Computed values

bare monoclinic WO3(001), etch step *W + *OH + HCl(g) → *W-Cl + H2O(g) (HCl turning OH into H2O; once the site has reacted with 1 HCl), 1.08 nm² cell | r²SCAN+rVV10 | bond distance of the new W–Cl bond in the final state: 2.38 angstrom